Simulation summary

## Li$_{2}$CoSi$_{2}$N$_{5}$ (Cmc2$_{1}$)
r2SCAN results
calculated E$_{g}$^dir: 0.55 eV

## LiU$_{3}$O$_{8}$ (Amm2)
r2SCAN results
calculated E$_{g}$^dir: 1.32 eV

## LiMnGaF$_{7}$ (P$\bar{1}$)
r2SCAN+U results
calculated E$_{g}$^dir: 2.04 eV

## Rb2LiCl3 (Cmcm)
HSE06 results
calculated E$_{g}$^dir: 6.58 eV

## Li$_{3}$Co$_{3}$Te$_{2}$O$_{12}$ (P$\bar{1}$)
r2SCAN+rVV10 results
calculated E$_{g}$^dir: 0.24 eV

## HgIn$_{2}$SeS$_{3}$ (R$\bar{3}$m)
r2SCAN+rVV10 results
calculated E$_{g}$^dir: 0.74 eV

## ilmenite TiSnO$_{3}$
HSE06 results
calculated E$_{g}$^dir: 2.65 eV

## Ac3O4(N3) (Cmmm)
r2SCANh results
calculated E$_{g}$^dir: 4.13 eV
theoretical density: 7.18 g/cm³

## TlCu$_{2}$GaSe$_{4}$ (I$\bar{4}$2m)
HSE06 results
calculated E$_{g}$^dir: 0.28 eV
theoretical density: 6.24 g/cm³

## Ra$_{2}$ZnWO$_{6}$ (P6$_{3}$mc)
HSE06 results
calculated E$_{g}$^dir: 4.78 eV

## CsAgNpS$_{3}$ (Cmcm)
r2SCAN results
calculated E$_{g}$^dir: 0.91 eV

## LiMgBeH$_{5}$ (P$\bar{1}$)
HSE06 results
calculated E$_{g}$^dir: 5.61 eV